| crystal | space group | functional | result |
|---|---|---|---|
| ZrRh4Zn2Al | P4/mmm | r2SCAN | ⟨ε2^inter⟩ (800–2500 nm) 25 |
| Ti2SiSb3 | No. 115 | r2SCAN | ρλ product along the least favorable axis 101 ×10⁻¹⁶ Ω m² |